First-principles data

amorphous Ga-Zn-O with Ga:Zn = 5:1, Zn atom (bonded to 5 O; to 6 O without the defect; 3.84 Å from the defect) at interstitial H (charge +1; as a hydroxyl; nearest metals Ga at 2.3 Å, Ga at 2.8 Å, Ga at 2.9 Å, Zn at 2.9 Å and Ga at 3.1 Å)
functional: r2SCAN
remark: not checked against measurements; a learned potential made the glass; without the cell's charged background, about 0.2 eV higher per unit of positive charge; with the core hole its sign may differ
Zn 1s XPS binding energy shift (initial-state approximation) referenced to the mean of all Zn sites in the defect-free film: -0.11 eV
defect-induced initial-state shift in the Zn 1s binding energy of the same atom: -0.03 eV

the aqueous cleavage of the Si-C bond of Si(OH)3-CH3 (a cluster model of a low-k organosilicate) by F⁻, 2 further explicit waters, etchant at 1 mol/L, associative path
functional: ωB97M-V/C-PCM//B3LYP-D4
remark: this method missed its lab check
ΔG‡(25 °C, largest rise from reactants or any earlier minimum): 144.6 kJ mol⁻¹
log10 of the pseudo-first-order Eyring rate constant per bond in s⁻¹ at 25 °C and 1 mol/L etchant: -12.5